Relaxed structures from a DFT study of the etch step (*Ge)(*Si)(*SiF)SiF + F(g) → Si-F-Si, with the radical bridging the two atoms whose bond has parted (F• breaking the Si-Si dimer bond; Ge in place of one of the site's Si neighbours) on Si(100)-(2×1), with one F on each dimer atom

They can include metastable forms and reference structures, such as a clean host or a free molecule. Learned potentials proposed many of the starting structures, and made any amorphous part.

A slab (F9GeH16Si55), relaxed in r2SCAN+rVV10 with the first 32 atoms held:
81
Lattice="10.8715 0 0 0 10.8715 0 0 0 25" pbc="T T F"
H 0.806 0.806 6.004
H 6.24 0.804 6
H 1.912 1.912 6.004
H 7.35 1.914 6
H 3.523 3.523 6.004
H 8.957 3.522 6
H 4.63 4.63 6.004
H 10.068 4.632 6
H 0.804 6.24 6
H 6.241 6.241 6.004
H 1.914 7.35 6
H 7.348 7.348 6.004
H 3.522 8.957 6
H 8.959 8.959 6.004
H 4.632 10.068 6
H 10.066 10.066 6.004
Si 0 0 6.927
Si 5.436 0 6.927
Si 2.718 2.718 6.927
Si 8.154 2.718 6.927
Si 0 5.436 6.927
Si 5.436 5.436 6.927
Si 2.718 8.154 6.927
Si 8.154 8.154 6.927
Si 4.077 1.359 8.286
Si 9.513 1.359 8.286
Si 1.359 4.077 8.286
Si 6.795 4.077 8.286
Si 4.077 6.795 8.286
Si 9.513 6.795 8.286
Si 1.359 9.513 8.286
Si 6.795 9.513 8.286
Si 8.134 0.024 9.645
Si 5.457 2.704 9.64
Si 10.856 2.737 9.644
Si 8.162 5.422 9.644
Si 2.698 5.456 9.647
Si 0.022 8.139 9.638
Si 5.416 8.167 9.649
Si 2.742 10.839 9.646
Si 1.366 1.356 10.924
Si 4.083 4.081 10.93
Si 9.519 9.518 10.925
Si 6.779 6.787 10.951
Si 6.796 1.37 11.067
Si 9.508 4.078 11.056
Si 1.351 6.797 11.066
Si 4.073 9.49 11.084
Si 2.725 2.725 12.247
Si 8.156 8.161 12.245
Si 0.009 0.004 12.258
Si 5.418 5.426 12.298
Si 5.43 0.008 12.449
Si 8.162 2.732 12.466
Si 10.851 5.454 12.451
Si 2.705 8.127 12.497
Si 9.592 1.324 13.72
Si 4.003 1.408 13.711
Ge 1.437 4.058 13.734
Si 9.441 6.859 13.727
Si 6.868 9.488 13.691
Si 1.295 9.567 13.74
Si 6.747 4.13 13.753
Si 4.11 6.705 13.789
Si 2.218 0.495 14.946
Si 5.956 7.706 14.924
Si 10.356 8.661 14.939
Si 8.665 10.387 14.933
Si 0.53 2.22 14.969
Si 5.022 3.087 14.992
Si 7.639 5.962 14.956
Si 3.765 5.059 15.508
F 2.641 0.098 16.438
F 5.583 2.477 16.365
F 2.438 5.041 16.391
F 5.577 8.225 16.388
F 10.746 8.269 16.441
F 8.256 10.78 16.427
F 0.098 2.576 16.465
F 8.056 5.583 16.451
F 4.835 5.587 16.6

A slab (F9GeH16Si55), relaxed in r2SCAN+rVV10 with the first 32 atoms held:
81
Lattice="10.8715 0 0 0 10.8715 0 0 0 25" pbc="T T F"
H 0.806 0.806 6.004
H 6.24 0.804 6
H 1.912 1.912 6.004
H 7.35 1.914 6
H 3.523 3.523 6.004
H 8.957 3.522 6
H 4.63 4.63 6.004
H 10.068 4.632 6
H 0.804 6.24 6
H 6.241 6.241 6.004
H 1.914 7.35 6
H 7.348 7.348 6.004
H 3.522 8.957 6
H 8.959 8.959 6.004
H 4.632 10.068 6
H 10.066 10.066 6.004
Si 0 0 6.927
Si 5.436 0 6.927
Si 2.718 2.718 6.927
Si 8.154 2.718 6.927
Si 0 5.436 6.927
Si 5.436 5.436 6.927
Si 2.718 8.154 6.927
Si 8.154 8.154 6.927
Si 4.077 1.359 8.286
Si 9.513 1.359 8.286
Si 1.359 4.077 8.286
Si 6.795 4.077 8.286
Si 4.077 6.795 8.286
Si 9.513 6.795 8.286
Si 1.359 9.513 8.286
Si 6.795 9.513 8.286
Si 8.137 0.017 9.642
Si 5.458 2.697 9.64
Si 10.863 2.732 9.638
Si 8.162 5.422 9.636
Si 2.697 5.455 9.639
Si 0.017 8.139 9.641
Si 5.421 8.163 9.638
Si 2.732 10.861 9.638
Si 1.368 1.366 10.948
Si 4.076 4.074 10.924
Si 6.785 6.786 10.946
Si 9.513 9.514 10.939
Si 9.511 4.077 11.036
Si 4.077 9.512 11.041
Si 6.795 1.359 11.066
Si 1.359 6.795 11.061
Si 2.736 2.722 12.249
Si 8.145 8.154 12.247
Si 0.007 0.002 12.251
Si 5.425 5.421 12.251
Si 8.177 2.712 12.432
Si 10.834 5.458 12.419
Si 2.712 8.17 12.43
Si 5.442 10.851 12.434
Si 3.979 1.347 13.691
Si 9.565 1.287 13.717
Ge 1.336 3.987 13.728
Si 6.807 4.175 13.688
Si 4.186 6.809 13.687
Si 9.448 6.864 13.711
Si 6.857 9.455 13.716
Si 1.297 9.564 13.715
Si 5.287 2.869 14.849
Si 2.194 0.47 14.932
Si 2.906 5.299 14.884
Si 7.665 5.968 14.923
Si 5.972 7.667 14.927
Si 10.366 8.657 14.905
Si 8.657 10.361 14.907
Si 0.475 2.142 14.955
F 4.097 4.076 15.471
F 5.788 2.369 16.264
F 2.444 5.786 16.315
F 2.644 0.07 16.418
F 8.062 5.532 16.414
F 5.533 8.058 16.418
F 10.764 8.254 16.405
F 8.262 10.76 16.409
F 0.09 2.57 16.45

A slab (F9GeH16Si55, net moment 1 μB), relaxed in r2SCAN+rVV10 with the first 32 atoms held:
81
Lattice="10.8715 0 0 0 10.8715 0 0 0 25" pbc="T T F"
H 0.806 0.806 6.004
H 6.24 0.804 6
H 1.912 1.912 6.004
H 7.35 1.914 6
H 3.523 3.523 6.004
H 8.957 3.522 6
H 4.63 4.63 6.004
H 10.068 4.632 6
H 0.804 6.24 6
H 6.241 6.241 6.004
H 1.914 7.35 6
H 7.348 7.348 6.004
H 3.522 8.957 6
H 8.959 8.959 6.004
H 4.632 10.068 6
H 10.066 10.066 6.004
Si 0 0 6.927
Si 5.436 0 6.927
Si 2.718 2.718 6.927
Si 8.154 2.718 6.927
Si 0 5.436 6.927
Si 5.436 5.436 6.927
Si 2.718 8.154 6.927
Si 8.154 8.154 6.927
Si 4.077 1.359 8.286
Si 9.513 1.359 8.286
Si 1.359 4.077 8.286
Si 6.795 4.077 8.286
Si 4.077 6.795 8.286
Si 9.513 6.795 8.286
Si 1.359 9.513 8.286
Si 6.795 9.513 8.286
Si 8.135 0.019 9.645
Si 5.458 2.697 9.644
Si 10.862 2.735 9.641
Si 8.161 5.423 9.639
Si 2.697 5.456 9.647
Si 0.02 8.134 9.645
Si 5.419 8.163 9.639
Si 2.73 10.863 9.64
Si 4.078 4.075 10.933
Si 9.515 9.513 10.935
Si 1.371 1.373 10.954
Si 9.515 4.085 11.038
Si 6.78 6.784 10.952
Si 4.069 9.509 11.037
Si 6.796 1.359 11.072
Si 1.358 6.795 11.074
Si 0.009 -0.001 12.265
Si 2.747 2.728 12.287
Si 5.419 5.412 12.289
Si 8.151 8.15 12.26
Si 8.182 2.727 12.436
Si 10.842 5.442 12.444
Si 2.723 8.17 12.447
Si 5.428 10.844 12.433
Si 9.566 1.305 13.72
Si 4.017 1.362 13.718
Si 6.785 4.136 13.72
Si 4.152 6.776 13.726
Si 9.456 6.861 13.737
Si 6.844 9.459 13.716
Si 1.296 9.556 13.74
Ge 1.386 4.019 13.773
Si 5.185 2.964 14.931
Si 7.659 5.949 14.947
Si 5.952 7.669 14.947
Si 10.342 8.679 14.945
Si 8.635 10.385 14.911
Si 2.212 0.476 14.951
Si 0.481 2.168 14.975
Si 2.672 5.547 15.06
F 1.6 6.619 15.582
F 2.628 0.089 16.447
F 5.703 2.448 16.351
F 3.292 4.944 16.397
F 8.043 5.549 16.448
F 5.548 8.06 16.446
F 8.241 10.781 16.412
F 0.088 2.548 16.479
F 10.634 8.382 16.488
